{"formula": "Au2HgSiTe4", "sg": "#121", "xc": "GGA-PBEsol", "volume [Å^3/atom]": 30.2}